Calculated properties

When IrPtNi2Al4 (I4mm) is calculated with hybrid DFT (HSE06), the calculated E_gap is 0.00 eV.